First-principles data

the Ba-Ir-Pd-In compound Ba₂IrPdIn₄ (Amm2, orthorhombic) was studied in r2SCAN, where its abs. cross section per particle volume (small sphere in water, 400–700 nm) equals 21 μm²/μm³ and its abs. cross section per particle volume (small sphere in water, 700–1350 nm) equals 6.5 μm²/μm³.

the Ir-In compound Ir₃In₇ (Im-3m, cubic) was studied in r2SCAN, where its abs. cross section per particle volume (small sphere in water, 400–700 nm) equals 12 μm²/μm³ and its abs. cross section per particle volume (small sphere in water, 700–1350 nm) equals 9.6 μm²/μm³.